DFT results

We ran r²SCAN on a Ga atom (bonded to 4 O; 2.81 Å from the defect) at an O vacancy holding two H (charge 0; as two H on metals; the missing O was bonded to 2 Ga and 1 Zn; nearest metals Ga at 1.7 Å, Zn at 1.8 Å, Ga at 2.1 Å, Ga at 3.0 Å and Ga at 3.3 Å) in amorphous Ga-Zn oxide (Ga:Zn = 2:1) (remark: not checked against measurements; a learned potential made the glass; with the core hole its sign may differ) and found that its initial-state Ga 1s core-level shift (CLS) from the mean Ga binding energy in the defect-free film is 0.36 eV and its initial-state Ga 1s core-level binding energy shift relative to the same atom in the defect-free structure is -0.04 eV. When a Ga atom (bonded to 5 O; to 4 O without the defect; 2.50 Å from the defect) at an O vacancy (charge +2; the missing O was bonded to 3 Ga; nearest metals Ga at 1.7 Å, Ga at 2.1 Å, Ga at 2.2 Å, Ga at 2.5 Å and Ga at 3.3 Å) in amorphous In-Ga mixed oxide with a molar In-to-Ga ratio of 1:5 is calculated with r²SCAN (remark: not checked against measurements; a learned potential made the glass; without the cell's charged background, about 0.2 eV higher per unit of positive charge; with the core hole its sign may differ), the initial-state Ga 1s core-level shift (CLS) from the mean Ga binding energy in the defect-free film is -0.65 eV and the initial-state Ga 1s core-level binding energy shift relative to the same atom in the defect-free structure is -0.40 eV. When a Ga atom (bonded to 4 O; 3.53 Å from the defect) at an O vacancy with one H 2.2 Å away (charge -1; as H on metal; the missing O was bonded to 1 Ga and 3 Zn; the metals nearest to the vacant site are Zn at 1.5 Å, Zn at 1.9 Å, Zn at 2.1 Å, Ga at 2.3 Å and Ga at 3.4 Å) in amorphous Ga-Zn mixed oxide with a molar Ga-to-Zn ratio of 1:1 is calculated with r²SCAN (remark: not checked against measurements; a learned potential made the glass; the structure isn't a minimum in HSE06; metals trap two of the electrons; without the cell's charged background, about 0.2 eV higher per unit of positive charge; with the core hole its sign may differ), the initial-state Ga 1s core-level shift (CLS) from the mean Ga binding energy in the defect-free film is -0.05 eV and the initial-state Ga 1s core-level binding energy shift relative to the same atom in the defect-free structure is -0.34 eV. We ran r²SCAN on a Ga atom (bonded to 4 O; to 5 O without the defect; 2.37 Å from the defect) at an O vacancy holding one H (charge +1; as H on metal; the missing O was bonded to 2 Ga and 1 Zn; nearest metals Ga at 2.1 Å, Zn at 2.3 Å, Ga at 2.4 Å, Ga at 3.0 Å and Zn at 3.2 Å) in amorphous Ga-Zn mixed oxide with a molar Ga-to-Zn ratio of 1:2 (remark: not checked against measurements; a learned potential made the glass; includes a lasting rearrangement of the glass; without the cell's charged background, about 0.2 eV higher per unit of positive charge; with the core hole its sign may differ) and found that its initial-state Ga 1s core-level shift (CLS) from the mean Ga binding energy in the defect-free film is 0.63 eV and its initial-state Ga 1s core-level binding energy shift relative to the same atom in the defect-free structure is 0.52 eV. When a Ga atom (bonded to 5 O; 3.80 Å from the defect) at an O vacancy with one H 4.0 Å away (charge +1; as H on metal; the missing O was bonded to 1 In and 2 Zn; the metals nearest to the vacant site are Zn at 1.8 Å, In at 2.2 Å, Zn at 2.3 Å, In at 2.8 Å and Ga at 3.1 Å) in a-InGaZnO4 model prepared by cooling at 270 K/ps is calculated with r²SCAN (remark: not checked against measurements; a learned potential made the glass; includes a lasting rearrangement of the glass; without the cell's charged background, about 0.2 eV higher per unit of positive charge; with the core hole its sign may differ), the initial-state Ga 1s core-level shift (CLS) from the mean Ga binding energy in the defect-free film is -0.22 eV and the initial-state Ga 1s core-level binding energy shift relative to the same atom in the defect-free structure is -0.11 eV. When a Ga atom (bonded to 4 O; to 5 O without the defect; 2.32 Å from the defect) at an O vacancy (charge +2; the missing O was bonded to 2 In and 2 Ga; nearest metals Ga at 2.3 Å, In at 2.4 Å, Ga at 2.4 Å, In at 2.4 Å and Ga at 3.3 Å) in amorphous In-Ga mixed oxide with a molar In-to-Ga ratio of 1:2 is calculated with r²SCAN (remark: not checked against measurements; a learned potential made the glass; without the cell's charged background, about 0.2 eV higher per unit of positive charge; with the core hole its sign may differ), the initial-state Ga 1s core-level shift (CLS) from the mean Ga binding energy in the defect-free film is -0.12 eV and the initial-state Ga 1s core-level binding energy shift relative to the same atom in the defect-free structure is 0.01 eV. When a Ga atom (bonded to 4 O; 3.31 Å from the defect) at interstitial H (charge -1; as H on metal; nearest metals Ga at 1.5 Å, Zn at 2.0 Å, Ga at 3.0 Å, Ga at 3.3 Å and Ga at 3.3 Å) in amorphous Ga-Zn mixed oxide with a molar Ga-to-Zn ratio of 5:1 is calculated with r²SCAN (remark: not checked against measurements; a learned potential made the glass; usually not the lowest form at this charge; includes a lasting rearrangement of the glass; without the cell's charged background, about 0.2 eV higher per unit of positive charge; with the core hole its sign may differ), the initial-state Ga 1s core-level shift (CLS) from the mean Ga binding energy in the defect-free film is 0.22 eV and the initial-state Ga 1s core-level binding energy shift relative to the same atom in the defect-free structure is 0.16 eV.